Computed values

monoclinic NbAg3S2TeSe [Cm, No. 8], +2% biaxial strain in the (001) plane, other dimensions held / DFT (PBEsol) / strain energy 4.728 meV atom⁻¹ / average in-plane normal stress (+ tensile, − compressive) 1.305 GPa
rhombohedral PdIn2Au2Sb [R3m, No. 160] / DFT (PBEsol) / formation energy -0.15 eV atom⁻¹